DFT results

trigonal ordered CoNi₃Si₁.₅Ge₀.₅ (P3m1), at a pressure of 15 GPa | PET-OMat-S (machine-learned potential) | atomic volume: 10.4 Å3/atom